Formula  Symmetry  Method  Remark  net magnetic moment μ [μ_B/atom]
lithium aluminum selenide (LiAlSe2)  I-42d, no. 122  DFT-r2SCAN  -  0.00
CdMnGa4Se8  P-4  r2SCAN+rVV10  -  0.00
CaZn4O5  P3m1, no. 156  DFT-r2SCAN  -  0.00
SmTh3Sn12  P4/mmm  DFT-r2SCAN  4f moments left out  0.00
Mg2In6Sn  P-1  DFT-r2SCAN  -  0.00
indium oxyhydroxide (InO(OH))  Pmn21, no. 31  HSE06+D3  -  0.00
Rb2Sb4S7  P21/c  HSEsol  -  0.00
Sc8C4N  R-3m, no. 166  DFT-r2SCAN  -  0.08
BaGaF5  P212121  r2SCAN+rVV10  -  0.00
Y6CoBi2  P-62m, no. 189  revTPSS  -  0.00
Y6Pt2C  P21/c, no. 14  DFT-HSE06  -  0.00
Cu2HgSiTe2S2  C2, no. 5  r2SCAN+rVV10  -  0.00